First-principles data

Q: What does DFT-PBEsol give for a single Co adatom on clean Si(100)-p(2×2) with buckled dimers (remark: the same calculation in r2SCAN+rVV10 missed its lab check on metal adatoms; the adatom is metastable, as it's lower once it enters or rearranges the surface; it lies within the top layers, so is no ordinary adatom)?
A: The E_b of the adatom relative to the free atom (negative = bound) is -5.258 eV.

Task: estimate the HISS result for O vacancy with 2 added F atoms near the amorphous SiO2/amorphous InGaZnO4 interface (6.4 Å deep in a-InGaZnO4, measured from interface 1) (remark: one site in one model; shallow levels aren't counted).
Answer: lowest-formation-energy charge state across the whole amorphous InGaZnO4 band gap 0.00 e

Task: estimate the HSE06 on r2SCAN+rVV10 geometries result for La-doped wurtzite Al0.75Sc0.25N with La on 2.08% of cation sites (zero pressure, single Al35Sc12LaN48 SQS realization, lowest switching path found with all atoms free to move independently, 48 f.u.) (remark: not checked against measurements).
Answer: ferroelectric switching barrier 77.6 meV per formula unit

Q: What does DFT-HSE06 give for wurtzite Al0.75Sc0.25N in which Zn replaces 2.08% of the cations and O replaces 2.08% of the anions (zero external stress, random alloy modelled by one Al35Sc12ZnN47O SQS)?
A: The static dielectric tensor component ε_11 = ε_22 at constant strain (3 ∥ c) is 8.96 and the ε_∥(0) for E ∥ c at fixed strain is 11.84.

Task: estimate the PBEsol on r2SCAN+rVV10 geometries result for a shorted capacitor of wurtzite Al0.67Sc0.33N (0001) between Mo(110) electrodes (8 cation planes thick, ordered alloy with zigzag chains of the rarer cation, bcc Mo strained to fit the film, abrupt single-domain model, with 1 N added for each outermost cation at its top interface, polarized toward the top interface) (remark: not checked against measurements).
Answer: change in the top electron barrier on going from the stoichiometric to the off-stoichiometric interface 0.59 eV

Q: What does r2SCAN on HSE06 geometries give for Sn on Ga's site next to interstitial F in InGaZnO4 (P2/m) (Ga and Zn ordered in rows, charge +1, spin 1/2, about Cs symmetry, nucleus: Sn with 5 O at 2.01 to 2.11 Å and 1 F at 2.07 Å, part of the defect, 4.28 Å from the atom with the most spin) (remark: the isotropic part lacks core polarization)?
A: The isotropic ¹¹⁹Sn hyperfine coupling constant A_iso is 25.2 MHz and the anisotropic ¹¹⁹Sn hyperfine coupling constant b (A∥ = a + 2b) is -0.97 MHz.

Task: estimate the DFT-HSE06 result for the intralayer Se interstitial in freestanding monolayer 2H-WSe2 under 2% biaxial tensile strain (remark: the same atoms are lower as another defect; such sites, shapes and spins missed their lab check).
Answer: total spin magnetisation (q = +2) 0.0 Bohr magnetons and total spin magnetisation (q = +1) 1 Bohr magnetons

Task: estimate the PBE0-D3(BJ)//ωB97X-D3(BJ) result for gaseous Mo(iPrCp) (name: (isopropylcyclopentadienyl)molybdenum).
Answer: E_el(doublet) − E_el(sextet) 0.33 eV and ΔE_elec (quartet − sextet) 0.22 eV